{"compound": "otherwise H-covered Ge(001)-2×1", "system": "reaction GeH3SiH3(g) → GeH2SiH3* + H* (dissociative adsorption) at the two atoms of one dimer (bare Ge and bare Ge), 2.56 nm² cell", "method": "r2SCAN+rVV10", "length of the new Ge-Ge bond in the product [Å]": 2.43, "length of the new H-Ge bond in the product [Å]": 1.54}